Simulation summary

## Y3ZnS2 in Immm
r2SCAN with the coupling to phonons results
γ (r2SCAN, with SOC correction if any): 7.91 mJ/(mol K²)

## PtSn₄ in No. 68
r2SCAN+rVV10 results
shear elastic modulus: 38 GPa
Young's modulus: 97 GPa

## lisiguangite (BiCuPtS₃)
r2SCAN with spin-orbit coupling results
valence-band-edge spin splitting calculated with r²SCAN: 0.000 meV
r²SCAN linear spin-splitting constant α_VBM: 0.13 eV Å
Rashba character of the spin texture around the valence band maximum in r²SCAN: 0.00 %
fraction of the valence-band-edge spin texture along a single axis (r2SCAN): 59 %
r2SCAN overall share of valence-band-edge spins along a single axis: 59 %

## anti-K2NiF4-type Ca₄Bi₂O
HSE06 results
net magnetic moment μ: 0.00 μB/atom

## ZrTi₂O₆ in No. 1
r2SCAN, for one domain at 0 K results
unsigned longitudinal piezoelectric modulus d in the c direction: 0.0 pC/N

## Hf3Co2Si3 in Cmcm
r²SCAN results
volumetric mass density: 10.22 g cm⁻³
E_compound − E_competing phases: 13 meV/atom
cohesion energy: 6.16 eV per atom
DOS at EF: 0.50 per eV per atom

## Cu₂Al₂SeS₃ in No. 5
r²SCAN results
aa component of the lattice thermal conductivity tensor at 300 K (BTE with r2SCAN force constants): 6.31 W/(m K)
b-axis lattice thermal conductivity at 300 K from the Boltzmann transport equation with r2SCAN: 5.76 W/(m K)
κL along c at 300 K (r2SCAN-BTE): 6.21 W/(m K)
phonon MFP at 50% of cumulative κL at 300 K from the Boltzmann transport equation with r2SCAN: 203.3 nm
isotopically pure average lattice thermal conductivity at 300 K (r2SCAN, BTE): 6.11 W/(m K)
4-phonon to total scattering rate ratio for heat-carrying modes (phonon BTE, r2SCAN, 300 K): 11.7 %

## CaIn₂F₈ in No. 12, element: F, site: F1
BSE on r2SCAN results
redshift of the first fluorine K-edge peak from the conduction band onset by the Bethe-Salpeter equation: 2.2 eV
F K-edge linear dichroism: 2.53 Mb

## ZrTa₅C₆ in No. 12
r²SCAN results
volume per atom: 11.4 Å^3/atom

## TaMn3 in P3m1, (11-22) surface
r²SCAN results
E_surf: 2.29 J/m^2

## CsW(PO₄)₂ in No. 12
HSE06, on the structure from r2SCAN, of the electrons alone, at long wavelengths results
optical birefringence from the HSE06 hybrid functional: 0.149
HSE06 refractive index: 1.710

## zircon-type LuVO4 in I41/amd
HSE06, with r2SCAN's spin-orbit correction results
calculated bandgap of the photodiode absorber: 4.48 eV